crystal & symmetry & system & method & ionization potential (IP) [eV] \\
\hline
Si(111) slab & - & d$_{slab}$ = 15.8 Å, hydrogen termination & LDA & 4.8 \\
Al$_2$BAs$_3$(11-20) slab & P3m1, no. 156 & t$_{film}$ = 9.5 Å & PBE & 5.0 \\